Within r2SCAN, Ca<sub>5</sub>Ni<sub>2</sub>Sb (I4/mcm, No. 140) is found to have a bulk modulus of 38 GPa.
Within linear response in r2SCAN, NbV<sub>2</sub>C<sub>2</sub> (R-3m, No. 166) is found to have an electron-phonon coupling λ of 0.39.
ZrGa<sub>3</sub> (I4/mmm, No. 139) was studied in anisotropic Eliashberg theory in r2SCAN, where its superconducting temperature by anisotropic Eliashberg theory in r2SCAN equals 0.0 K.
Within r2SCAN, Sc<sub>3</sub>MgC<sub>4</sub> (Immm, No. 71) is found to have a density of 3.54 g/cm³, an energy above competing phases of 32 meV/atom and a states at Fermi level of 0.24 per eV per atom.
WZnAl<sub>2</sub> (I4/mmm, No. 139) was studied in r2SCAN, where its shear modulus equals 120 GPa and its Young's modulus equals 290 GPa.
Y3Mg2Os (Cmmm) was studied in r2SCAN, where its volume equals 24.9 Å³/atom.
Within HSE06, ordered Ga<sub>0.5</sub>Al<sub>0.5</sub>Sb (P-4m2, No. 115) is found to have a magnetic moment of 0.00 μB/atom.
Within r2SCAN, the (001) surface of LuAlO3 (Pnma) is found to have a surface energy of 1.88 J/m2.
Within perturbation theory (r2SCAN), Cu2AlBSe4 (I-4) is found to have an electronic permittivity, as AMSET was given it of 7.8.
Within r2SCAN, Cu<sub>4</sub>FeGe<sub>2</sub>S<sub>7</sub> (C2, No. 5) is found to have a bulk modulus of 83 GPa.
Within phonons at Γ and the response to a field (r2SCAN), Bi<sub>2</sub>PdO<sub>4</sub> (P4/ncc, No. 130) is found to have a static permittivity, as AMSET was given it of 18.9 and a polar phonon's effective energy of 37 meV.
Within r2SCAN, CsCl-type YIn is found to have a shear modulus of 23 GPa and a Young's modulus of 62 GPa.